We ran SCAN+rVV10 on CaLa₂P₄Ti (P2/m) (on the lattice of CaY2TiP4) and found that its density of states within about 0.2 eV of the Fermi energy is 0.171 states/eV per atom.